Computed values

- single W adatom on monolayer h-BN under 3% of biaxial tension: r2SCAN+rVV10 (remark: functionals disagree on its spin) d$_{TS}$(ad–B), shortest, lowest-barrier hop 2.61 Å, perpendicular height at the transition state for the most favourable hop, referenced to the clean surface's highest atom 2.65 Å, atoms-in-molecules (AIM) charge at the saddle point of the minimum-barrier hop 0.12 e, magnitude of the Hirshfeld atomic spin population N↑ − N↓ of the adatom at the easiest hop's saddle point 5.48 μ_B